DFT results

crystal	symmetry	theory	remark	highest phonon wavenumber at q = 0 (without LO–TO splitting) [cm-1]
B2AsSb	P-4m2	PBEsol	without LO-TO splitting	673